Computed values

Zr3SiO8 (I-42m), neutral Zr vacancy (8-fold site), 24-atom cell, from the pure elements by BLYP (remark: doubtful: it includes the strain energy of another functional's geometry) → E_form 16.45 eV
Au2 Cu1 Sn3 (P2₁/m, No. 11), Pt replacing Cu (Pt_Cu), 1/4 substitution by PBEsol → cell length a 4.218 Å, b-axis lattice constant 5.438 Å, lattice parameter c 11.35 Å, mean dopant–neighbour distance over the 8 closest atoms 2.739 Å, relative variation of the volume per atom 0.374 %
Ag8 In1 (100) (I4/mmm, No. 139), 13.0 Å thin film by HSEsol (remark: doubtful: it includes the strain energy of another functional's geometry) → surface energy σ 1.08 J/m2
NbW3Al2N6 (R3) by HSE06 → elastic stiffness c33 590.0 GPa, elastic stiffness c44 17.74 GPa, ν (Hill average) 0.397
Mg1 O6 Zn5 (P-4m2, No. 115), neutral O self-interstitial (Oᵢ), 48-atom simulation cell, with respect to the elemental phases by LDA (remark: doubtful: it includes the strain energy of another functional's geometry) → E_form 1.10 eV
Mn3FeSi4 (R3), neutral Fe-on-Si antisite (next to 1 Fe, 6 Mn and 6 Si), 32-atom cell by r2SCAN → average outward relaxation of the first-neighbor shell around the defect -0.005 Å, maximum atomic displacement in the host lattice 0.126 Å
Ta11Ru (Immm), (001) surface, 20.6 Å film by SevenNet-0 (machine-learned potential) → surface energy σ 2.46 J/m2
Ga1 Mg1 Ni1 Ru1 (110) (F-43m, No. 216), 8.4 Å thin film by r2SCAN+rVV10 → surface energy σ 1.98 J/m2
Ag2 S1 Te1 (100) (Cmc2₁, No. 36), 8.9 Å thin film by HSE06 → conduction band minimum below the vacuum level 3.79 eV
Bi1 K2 Na1 (P6₃/mmc, No. 194), neutral K vacancy (V_K), 32-atom simulation cell, with respect to the elemental phases by PBEsol → E_form 1.19 eV
Cl6 Nb1 Rb2 (111) (Fm-3m, No. 225), 11.5 Å thin film by PBEsol → surface energy σ 0.07 J/m2
In3 Rh2 Ti3 (P-62m, No. 189), neutral Ti on the In site (Ti_In), 24-atom supercell by PBEsol → electronic DOS in a window of about ±0.4 eV centered on the Fermi energy 0.867 states/eV per atom